Calculated properties

compound & symmetry & theory & net spin moment [μ_B/atom] \\
\hline
TiTaNb2 & Fm-3m & r2SCAN & 0.31 \\
orthorhombic SrFe$_{2}$S$_{3}$ & Pmc2$_{1}$, orthorhombic & r2SCAN & 0.00 \\
rhombohedral BaFe$_{3}$PtSb$_{12}$ & R$\bar{3}$, rhombohedral & r2SCAN & 0.00 \\
Ga2Se3 & C2/m & r2SCANh & 0.00 \\
rhombohedral ordered MgHf$_{0.5}$Ti$_{0.5}$N$_{2}$ & R$\bar{3}$m, rhombohedral & r2SCAN & 0.00 \\
monoclinic PtZn$_{4}$ & Cm, monoclinic & r2SCAN & 0.00 \\
orthorhombic Zr$_{2}$NbBeB$_{5}$ & Amm2, orthorhombic & r2SCAN & 0.00 \\
GaTeCl & Pnnm & HSE06+D3 & 0.00 \\